Computed values

HISS+SOC gives the (100) ordered Hg0.4Zn0.6S0.8Se0.2 surface (space group I-4m2, no. 119) (slab thickness = 5.9 Å) (remark: doubtful: it includes the strain energy of another functional's geometry) a γ_surf of 0.42 J/m2.

vdW-DF2 gives the (11-20) surface of Ge4C (space group R-3m) (3.7 Å film) (remark: doubtful: it includes the strain energy of another functional's geometry) a γ_surf of 0.31 J/m2.

r2SCAN+D3(BJ) predicts that the (010) Ca2GaGeAs surface (space group P21/m, no. 11) (slab thickness = 8.3 Å) (remark: doubtful: it includes the strain energy of another functional's geometry) has a γ_surf of 0.98 J/m2.

PET-OMat-S (machine-learned potential) gives the (11-20) surface of CsICl6 (space group R-3m) (5.0 Å film) a γ_surf of 0.02 J/m2.

DFT (r2SCAN) predicts that the (10-10) Ag2V3S6Te surface (space group P-62m, no. 189) (slab thickness = 9.4 Å) has a γ_surf of 1.00 J/m2.

HISS gives the (100) BaNiAuP surface (space group P4/nmm, no. 129) (slab thickness = 5.8 Å) (remark: doubtful: it includes the strain energy of another functional's geometry) a γ_surf of 0.79 J/m2.

GAM gives the (10-10) ScPt3Al2 surface (space group P63/mmc, no. 194) (slab thickness = 7.4 Å) (remark: doubtful: it includes the strain energy of another functional's geometry) a γ_surf of 1.98 J/m2.

DFT (r2SCAN) predicts that the (11-20) AgIn3 surface (space group P-6m2, no. 187) (slab thickness = 8.1 Å) (remark: doubtful: the cells may differ in a second way, such as a distortion that only some of them made, so their differences needn't come from the stated change) has a γ_surf of 0.34 J/m2.

DFT-LDA gives the (111) surface of Mg3Ga (space group Pm-3m) (7.5 Å film) (remark: doubtful: it includes the strain energy of another functional's geometry) a γ_surf of 0.71 J/m2.

r2SCAN+D3(BJ)-ATM gives the (101) surface of HfO2 (space group P42/nmc) (11.7 Å film) a γ_surf of 1.49 J/m2.

PET-OMat-S+D3(BJ) (machine-learned potential) gives the (010) Ag2CdSiSeTe3 surface (space group Cm, no. 8) (slab thickness = 13.1 Å) a γ_surf of 0.51 J/m2.

DFT (PBEsol) predicts that the (101) surface of CoSn2 (space group I4/mcm) (4.1 Å film) has a γ_surf of 0.99 J/m2.